DFT results

GGA-PBEsol run on Fe3Ni5 (No. 65) finished: volume = 11 Å³/atom